Calculated properties

At the r2SCAN+rVV10 level, C6H4Br2S (P21/c) shows an average C Bader charge of -0.10 e, an average H Bader charge of 0.09 e, an average S Bader charge of 0.28 e and an average Br Bader charge of -0.01 e.
At the r²SCAN level, Sr2Al3Si (No. 166) shows an average Sr Bader charge of 1.22 e, an average Al Bader charge of -0.26 e and an average Si Bader charge of -1.66 e.